Computed values

We ran transition-state theory on r2SCAN+rVV10 (no better than guessing on published processes) on the initial uptake of bis(ethylcyclopentadienyl)ruthenium after the inhibitor acetic acid (100 Pa; a full layer wherever it stays) on (100)-oriented Cu<sub>2</sub>O carrying 5.6 OH/nm² in bridge sites (simulating copper's native oxide) relative to methyl-capped amorphous SiO<sub>2</sub> carrying 2.8 Si-CH<sub>3</sub> and 1.4 residual OH per nm² (simulating SiOCH) (precursor pressure of 10 Pa) (remark: this method missed its lab check on sticking probabilities; first steps on ideal surfaces, not a film's selectivity; one patch of a glass that a learned potential made; the limits are for a further step that takes 1 s or no time; the slab may have a lower form; this approach missed its lab check on selectivity; uptake on oxidised Cu is rough) and found that its lower limit of log10 of the uptake rate on oxidized Cu over that on SiOCH at 150 °C is -4.4, its lower limit of log10 of the uptake rate on oxidized Cu over that on SiOCH at 250 °C is -7.1, its lower limit of log10 of the uptake rate on oxidized Cu over that on SiOCH at 350 °C is -8.7, its upper limit of lg(R_Cu,ox/R_SiOCH) at T = 150 °C is 0.4, its upper limit of lg(R_Cu,ox/R_SiOCH) at T = 250 °C is -0.6 and its upper limit of lg(R_Cu,ox/R_SiOCH) at T = 350 °C is -1.1. When single Na adatom on a free-standing pristine 1T-HfS<sub>2</sub> monolayer (transition state for permeation through the layer) is calculated with r2SCAN+rVV10 (remark: the spin state depends on the k-mesh), the Hirshfeld spin moment of Na is 0.00 μB and the total magnetic moment is 1 μB. We ran r2SCAN+rVV10 on a free-standing (100) film of 8 cation layers cut from rock salt (Fm-3m) MgO (2×2 cell, with 2 HF taken up on each face per 35 Å² cell) (remark: not checked against measurements; sensitive to the arrangement of H) and found that its size of the vacuum-level shift from one face to the other is 0.00 eV and its ionization energy shift with respect to the bare film (referenced to the bulk band edge, average of both faces) is 1.12 eV. When a Si atom (bonded to 4 N at 1.69 to 1.76 Å; 5.3 Å into the amorphous Si3N4 from the interface) in a stack of Si3N4 on Si(111) is calculated with HSE06 ΔSCF (remark: atoms' shifts narrowly missed their lab check; one small model of the interface; the frozen core made Si's shifts 12% too large in test molecules; includes this model's interface dipole), the Si 2p binding energy shift relative to the average inside the Si layer is 2.25 eV.